First-principles data

DFT-r2SCAN predicts that tetragonal Ca5N2NiPd2 [P4/mmm] has a bulk modulus of 67 GPa. DFT-r2SCAN gives ZrCrGe [Pnma] a bulk modulus of 122 GPa. r2SCAN+U predicts that orthorhombic FeGaMo2Ni2O8 [Pmma] has a bulk modulus of 194 GPa. DFT-r2SCAN predicts that orthorhombic titanium monosilicide (TiSi) [Cmcm] has a bulk modulus of 155 GPa. DFT-r2SCAN gives trigonal Co4PtRh5 [P-3m1] a bulk modulus of 252 GPa. r2SCAN+U predicts that Sr2NiIrO6 [P21/c] has a bulk modulus of 150 GPa. DFT-r2SCAN predicts that triclinic BaBi3Fe5K2MnO15 [P-1] has a bulk modulus of 72 GPa. DFT-r2SCAN gives cubic Mg3NiO4 [Pm-3m] a bulk modulus of 179 GPa. DFT-r2SCAN predicts that orthorhombic Co2HMnO6 [Pmn21] has a bulk modulus of 225 GPa. DFT-r2SCAN predicts that tetragonal BaN18Ti18 [P4/mmm] has a bulk modulus of 165 GPa. DFT-r2SCAN predicts that CoNi5Si3 [Pnma] has a bulk modulus of 220 GPa. DFT-r2SCAN predicts that Fe3Co4Al [P4/mmm] has a bulk modulus of 203 GPa.